[HSE06] V2MoAu in P4/nmm, (100) surface, 9.2 Å film: work function φ = 3.90 eV
[r²SCAN+rVV10+SOC] Ca₂Pd₃ in P4/mbm, (100) surface plane, 7.0 Å film: work function φ = 3.11 eV
[r²SCAN+rVV10] SnMoSe₄ in Cm, free-standing 2D crystal, 1 layer: work function φ = 5.59 eV
[PBEsol] Ir2Ni, (001) film, about 12 Å thick ({110} on the underlying cubic axes), with Rh for the outermost Ir: work function φ = 4.36 eV
[HSE06] Li₈Pb₃ in C2/m, (110) surface plane, 8.1 Å film: work function φ = 3.76 eV
[HSE06] Ba₂N₂At in C2/c, (010) surface plane, 6.6 Å film: work function φ = 1.85 eV
[PBEsol] rhombohedral CaC₆, (101̄0) surface plane, 5.0 Å film (remark: doubtful): work function φ = 3.38 eV
[HSE06] NbNiGe in Pnma, (010) surface plane, 5.6 Å film: work function φ = 4.68 eV